Calculated properties

formula	case	functional	remark	Si 2p3/2 BE (vs. E_vac of the adsorbate-free surface, one-point calibration to experiment) [eV]	Si 2p3/2 relative binding energy (substrate line set to zero) [eV]
dried non-crystalline SiO2 with strained, surface-exposed Si and free OH at an areal density of 1.4 nm⁻²	Si atom (bonded to 3 O and C) of intact adsorbed (3-aminopropyl)triethoxysilane, areal coverage of 0.69 per square nanometer	HSE06 ΔSCF on r2SCAN+rVV10 geometries	its lab check passed, but had no case like this; one small patch, and a learned potential made the glass; the surface is metastable, as it has a lower form	107.83	-1.02